Computed values

DFT-r2SCAN gives Ag3Br2Cl3 [Cm] a mean interatomic distance between chlorine and its 2 nearest neighbouring atoms of 2.498 Å and a mean interatomic distance between bromine and its 2 nearest neighbouring atoms of 2.615 Å.

DFT-r2SCAN gives the (010) surface plane of La4RuAu [C2/c] (film thickness 12.7 Å) a calculated energy gap of 0.00 eV.

DFT-PBEsol predicts that La2Pd2AlGa3Ge2 [C2] (remark: doubtful: it relaxed to a cell whose proportions differ from the given one's by over 8%) has a calculated energy gap of 0.00 eV.

DFT-PBEsol gives LaRhPdGa2 [P4/nmm] (remark: without LO-TO splitting) a maximum zone-center phonon frequency (no LO-TO splitting) of 246 1/cm.

SG4 gives Ag3InGa3 [P6_3/mmc] (remark: doubtful: it includes the strain energy of another functional's geometry) an E_form of 0.05 eV per atom.

DFT-HSE06 predicts that spinel tritin tetranitride has a calculated energy gap of 1.77 eV. In the lab, Sn3N4 (Fd-3m) shows a band gap of 1.55 eV (γ, spinel).

DFT (LDA) gives the point defect Pb_Cu in KCuS [Pnma] (1 out of 8) (remark: doubtful) a total magnetization of the cell of 0.333 Bohr magnetons and a highest spin magnetic moment among all atomic sites of 0.147 Bohr magnetons.

DFT-PBEsol gives the neutral point defect Va_Te (site 2 of 2) in Y6Si2AsTe3 [P-1] (36-atom cell, chemical potentials of the pure elements) an E_form of 3.83 eV.